formula; space group; case; functional; remark; result
hexagonal Ba3Dy4O9; P-62c; -; r2SCAN meta-GGA; 4f moments left out; net spin moment 0.00 Bohr magnetons per atom
tetragonal MgPaF6; I4/m; -; r2SCAN meta-GGA; -; V/N 17.9 A^3/atom
Ba2LaSbO6; R-3; -; HSE06 hybrid DFT; -; net spin moment 0.00 Bohr magnetons per atom
rhombohedral LaB8; R-3m; -; GGA-PBE; -; net spin moment 0.00 Bohr magnetons per atom
monoclinic Co3MnF12; C2/c; element: Mn; r2SCAN+U+V (U and V by linear response); -; maximum local magnetic moment (r2SCAN+U+V) 3.32 Bohr magnetons
tetragonal BaB2Se4; I422; -; GGA-PBE; -; net spin moment 0.00 Bohr magnetons per atom
tetragonal CoNi2Be7; P4/mmm; -; r2SCAN meta-GGA; the magnetic order is undecided; net spin moment 0.00 Bohr magnetons per atom
trigonal Cs2ThF6; P-31m; -; HSE06 hybrid DFT; -; E_form -3.67 eV per atom
BaSr2TeO6; R3; -; HSEsol; -; V/N 15.0 A^3/atom
rhombohedral RbSrF3; R-3; -; HSE06 hybrid DFT; -; "calculated direct gap Eg^dir 7.97 eV; ρ 3.45 g/cc"
triclinic P2H4Cl2; P-1; -; r2SCAN+D4; -; net spin moment 0.00 Bohr magnetons per atom
tetragonal KCdAs; P4/nmm; -; DD-RSH-CAM with spin-orbit coupling; -; calculated E_gap 0.98 eV
LaAgSn; F-43m; -; r2SCAN meta-GGA; -; "shear modulus μ 30 GPa; Young's modulus of elasticity 78 GPa"
RbKMnFe4O9; P-1; -; r2SCAN+U; -; E_form -1.78 eV per atom
triclinic Tl2AgBSe4; P-1; -; GGA-PBEsol; -; calculated E_gap 0.36 eV
orthorhombic NiTeO3; Pnma; -; r2SCAN+U; -; ρ 6.63 g/cc